Computed values

monoclinic PdRhSe₂I₂ in C2/m, monoclinic by r2SCAN+rVV10 => density 6.38 g/cm³, ΔE vs. competing phases 32 meV/atom, cohesive energy (E_coh) 3.46 eV atom⁻¹
monoclinic K₆O(O₂)₂ in C2/m, monoclinic by DFT-PBE => calculated band gap 2.04 eV
orthorhombic NbVW₂ in Immm, orthorhombic by DFT-r2SCAN => enthalpy of formation -0.04 eV atom⁻¹
rhombohedral KBe₄As₃ in R-3m, rhombohedral, no spin by DFT-r2SCAN => incompressibility 60 GPa